Calculated properties

PET-OMat-S (machine-learned potential) predicts that the (001) rutile vanadium dioxide surface [P4$_{2}$/mnm, No. 136] (slab thickness = 7.0 Å) has a specific surface energy of 1.52 J/m2.
r²SCAN gives the point defect As$_{Si}$ in ditantalum silicide [I4/mcm, No. 140] (doped with 6.25% arsenic) a density of electronic states g(E) within roughly 0.4 eV on either side of the Fermi level of 0.547 states/eV per atom.